First-principles data

According to r2SCAN, Cu2BeGeS4 (I-42m) has a density of 4.07 g/cm³, an energy above competing phases of 26 meV/atom and a cohesive energy of 3.99 eV/atom.